[r2SCAN + spin-orbit coupling] RbCdRhF6 [Imma, orthorhombic]: energy separation of the spin-split valence bands = 0.00 meV, valence-band spin-splitting constant = 0.00 eV Å, conduction-band spin splitting = 0.00 meV, spin-splitting strength α in the conduction band = 0.00 eV Å